{"compound": "In2GaAlP4", "space_group": "P3m1", "system": "at a pressure of 4 GPa", "method": "DD-r²SCANH", "calculated Eg^dir [eV]": 1.861}
{"compound": "Mg3Zn3Se5Te", "space_group": "P3m1", "method": "HSE06", "calculated Eg^dir [eV]": 1.731, "hole effective mass mh* harmonically averaged over directions [mₑ]": 0.358}